## CH$_2$C(O)CHC(CH)O* + O* → CH$_2$C(O)CHC(C)O* + OH* on Ru(0001)
rev-vdW-DF2 results
remark: this method missed its lab check
activation energy relative to the separately adsorbed reactants: 1.51 eV

## Mo(110) surface reaction step Al(CH$_3$)$_2$(s) + MoBr$_4$(s) → Al(CH$_3$)$_2$Br(s) + MoBr$_3$(s), with (s) denoting an adsorbed surface species
r2SCAN+rVV10//rev-vdW-DF2 results
remark: the same calculation in rev-vdW-DF2 missed its lab check; only an estimate, as no saddle converged; a reactant or product has no intact minimum
activation energy relative to the separately adsorbed reactants: 0.81 eV